Computed values

According to LDA, Co2Si3 (P-3m1) has a density of states within about 0.2 eV of the Fermi level of 0.312 states/eV per atom.
According to optPBE-vdW, Mo2CoNi2Si4 (P-3m1) has a density of states within about 0.2 eV of the Fermi level of 0.980 states/eV per atom.
According to N12, a (100) slab of monoclinic Pt6Ni2Al (C2/m) (8.1-Å-thick slab) has a density of states within about 0.2 eV of the Fermi level of 1.417 states/eV per atom, a spin polarisation near the Fermi level of -27.63 % and a largest spin moment on one atom of 0.608 μB.
At the r²SCAN level, a (0001) slab of trigonal Hf6In2N (P-3m1) (5.1-Å-thick slab) shows a density of states within about 0.2 eV of the Fermi level of 1.063 states/eV per atom.
According to BEEF-vdW, a (10-10) slab of trigonal Ni2Zn2Ge (P-3m1) (10.2-Å-thick slab) has a density of states within about 0.2 eV of the Fermi level of 0.440 states/eV per atom.
According to PBEsol, tetragonal HfTaAu (P4/nmm) has a density of states within about 0.2 eV of the Fermi level of 0.793 states/eV per atom, a shear modulus (Hill average) of 68.94 GPa, a Young's modulus (Hill average) of 182.4 GPa, an elastic constant C11 of 226.0 GPa, an elastic constant C12 of 141.0 GPa and an elastic constant C13 of 138.0 GPa.
According to r²SCAN, tetragonal CuInSn (P42/mmc) has a density of states within about 0.2 eV of the Fermi level of 0.328 states/eV per atom.
At the PBEsol level, tetragonal Cu2InFeSe4 (I-42m) shows a density of states within about 0.2 eV of the Fermi level of 0.549 states/eV per atom, a spin polarisation near the Fermi level of -21.31 % and a largest spin moment on one atom of 3.115 μB.
At the HSE06 level, the (110) surface of CuAl8 (I4/mmm) (11.9 Å film) shows a density of states within about 0.2 eV of the Fermi level of 0.313 states/eV per atom.
At the PBEsol level, a (110) slab of tetragonal Y3Au2Zn (P4/mmm) (7.5-Å-thick slab) (remark: doubtful) shows a density of states within about 0.2 eV of the Fermi level of 1.012 states/eV per atom.
According to MS-B86bl, a (100) slab of tetragonal BaIrSnGe (P4/nmm) (10.5-Å-thick slab) has a density of states within about 0.2 eV of the Fermi level of 0.460 states/eV per atom.
According to r²SCAN, a (001) film of Nb2Co7 (about 12 Å thick) (remark: doubtful) has a density of states within about 0.2 eV of the Fermi level of 1.091 states/eV per atom, a spin polarisation near the Fermi level of -41.96 % and a largest spin moment on one atom of 1.752 μB.
According to vdW-DF2, a (0001) slab of rhombohedral Ag2Cu5 (R-3m) (14.8-Å-thick slab) has a density of states within about 0.2 eV of the Fermi level of 0.290 states/eV per atom.
At the SOGGA level, a slab model of the (11-20) surface of ZrAuGa (≈9 Å thick, Au → Ag substitution at the outermost Au sites) shows a density of states within about 0.2 eV of the Fermi level of 0.944 states/eV per atom.
According to vdW-DF2, monoclinic Cu2Sb2Se5 (C2/m) has a density of states within about 0.2 eV of the Fermi level of 0.685 states/eV per atom, a shear modulus (Hill average) of 5.50 GPa, a Young's modulus (Hill average) of 15.31 GPa and a Poisson's ratio (Hill average) of 0.393.
At the PBEsol level, rhombohedral SmTlS2 (R-3m) shows a density of states within about 0.2 eV of the Fermi level of 2.199 states/eV per atom, a mean Fermi velocity of 0.600 10⁵ m/s, a spin polarisation near the Fermi level of 97.39 % and a largest spin moment on one atom of 5.252 μB.